DFT results

- PdPbF6 [R-3]: DFT (r2SCAN) ΔHf -1.9 eV atom⁻¹
- monoclinic PbCd2SeTe2 [Cm]: PET-OMAD-S (machine-learned potential) ΔHf -0.3 eV atom⁻¹
- orthorhombic Ca3SnF2 [Cmcm]: r2SCAN+D3(BJ) ΔHf -2.5 eV atom⁻¹
- L21 MnPd2Ge: DFT (PBEsol) ΔHf -0.3 eV atom⁻¹
- trigonal Sr2TeCl2 [P-3m1]: DFT (r2SCAN) ΔHf -2.5 eV atom⁻¹
- hexagonal HfTiPd4Al2 [P-6m2]: r2SCAN+SOC ΔHf -0.8 eV atom⁻¹
- trigonal Cs2LiIrBr6 [P-3m1]: hybrid DFT (HSE06) (remark: doubtful: it includes the strain energy of another functional's geometry) ΔHf -1.4 eV atom⁻¹
- monoclinic TaMoIr10 [C2/m]: hybrid DFT (HSE06) ΔHf -0.4 eV atom⁻¹